{"formula": "CaAu5Al", "sg": "I-4m2", "xc": "r²SCAN", "volumetric mass density [g/cc]": 13.21, "signed distance to the hull of all other phases (positive above) [meV atom⁻¹]": 13, "E_coh per atom [eV/atom]": 3.77, "N(E_F) [per eV per atom]": 0.33}
{"formula": "PdSbO4", "sg": "P2_1/c, monoclinic", "xc": "r²SCAN", "modulus of rigidity [GPa]": 60, "Young's modulus of elasticity [GPa]": 163}
{"formula": "CdBe4Te5", "sg": "C2", "xc": "DD-RSH-CAM with spin-orbit coupling", "calculated energy by which the lowest direct gap exceeds the band gap with the DD-RSH-CAM functional [eV]": 0.02}
{"formula": "RbY3S4", "sg": "R-3m", "case": "(0001) surface", "xc": "r²SCAN+rVV10", "work function [eV]": 2.13}